First-principles data

SevenNet-l3i5+D3(BJ) (machine-learned potential) run on Hf3ZrO8 (P1) finished: modulus of rigidity (Hill average) = 91.38 GPa, VRH-averaged elastic modulus E = 233.6 GPa, ν (Hill average) = 0.278, speed of sound (longitudinal, polycrystalline) = 5.746 km/s, polycrystalline shear wave velocity = 3.187 km/s, Debye temperature from elastic constants = 466.8 K
Stillinger-Weber (force field) run on CdHgSe2 (P-4m2) finished: modulus of rigidity (Hill average) = 24.59 GPa, VRH-averaged elastic modulus E = 63.81 GPa, E − E(P3m1) = -0.05 meV per atom, ν (Hill average) = 0.298, speed of sound (longitudinal, polycrystalline) = 3.491 km/s, polycrystalline shear wave velocity = 1.874 km/s
PET-OMAD-S (machine-learned potential) run on Bi3Sb2Te5 (R-3m) finished: modulus of rigidity (Hill average) = 12.27 GPa, VRH-averaged elastic modulus E = 33.83 GPa, C11 = 89.19 GPa, C12 = 43.02 GPa, C13 = 46.33 GPa, C33 = 40.85 GPa
PET-OMat-S (machine-learned potential) run on TaNbN2 (Pmm2) finished: modulus of rigidity (Hill average) = 219.9 GPa, VRH-averaged elastic modulus E = 540.2 GPa, ν (Hill average) = 0.228, speed of sound (longitudinal, polycrystalline) = 7.415 km/s, polycrystalline shear wave velocity = 4.400 km/s, Debye temperature from elastic constants = 651.7 K